V8Mg2O15 [C2/c, no. 15] by r²SCAN (remark: the magnetic order is undecided) => largest site-resolved magnetic moment 1.40 μ_B, net magnetization 0.66 T, unsigned degree of spin polarisation at E_F 100 %, ferromagnetic stabilization energy relative to the lowest competing magnetic order 1 meV per magnetic atom